Computed values

| crystal | case | theory | remark | core-level Ga 2p3/2 binding energy (from the vacuum level of the adsorbate-free surface, calibrated to one measured line) [eV] |
|---|---|---|---|---|
| OH-covered β-Ga2O3(010) (terminal hydroxyl density 5.8 nm⁻², bridging hydroxyl density 5.8 nm⁻²) | surface Ga atom (bonded to 5 O, and to Br of the adsorbate; 1.7 Å below the adsorbate-free surface's top heavy atom) beside reacted HBr (split into Br (on Ga) and H (on O)), areal coverage of 0.73 per square nanometer | HSE06 ΔSCF on r²SCAN+rVV10 geometries | its lab check passed, but had no case like this; its calibration, in a metal, may not carry over; other products may be lower | 1122.66 |